| Formula | System | Theory | Result |
|---|---|---|---|
| fluorinated α-Al2O3(0001), with 5.1 terminal F and 5.1 bridging F per nm² | recoil ejection of F from the surface, T = 0 K, cell area A = 1.37 nm², E_recoil = 8.106 eV, outward and ⊥ surface, outermost F bound to 1 surface Al, single trajectory | r2SCAN molecular dynamics | perpendicular kinetic energy E⊥ of F at 6.21 fs 6.15 eV; perpendicular kinetic energy E⊥ of F at 13.74 fs 3.81 eV; perpendicular kinetic energy E⊥ of F at 21.71 fs 2.32 eV; perpendicular kinetic energy E⊥ of F at 34.32 fs 1.27 eV; perpendicular kinetic energy E⊥ of F at 50.98 fs 0.76 eV; perpendicular kinetic energy E⊥ of F at 68.98 fs 0.55 eV |
| Si(100)-(2×1):H surface (one H per dimer atom) after substitution of F for H at 1.7 sites/nm² | recoil ejection of F from the surface, T = 0 K, cell area A = 1.18 nm², E_recoil = 6.778 eV, outward and ⊥ surface, outermost F bound to 1 surface Si, single trajectory | r2SCAN molecular dynamics | perpendicular kinetic energy E⊥ of F at 6.78 fs 5.22 eV; perpendicular kinetic energy E⊥ of F at 14.87 fs 3.39 eV; perpendicular kinetic energy E⊥ of F at 23.87 fs 2.18 eV; perpendicular kinetic energy E⊥ of F at 35.87 fs 1.41 eV; perpendicular kinetic energy E⊥ of F at 49.37 fs 1.03 eV |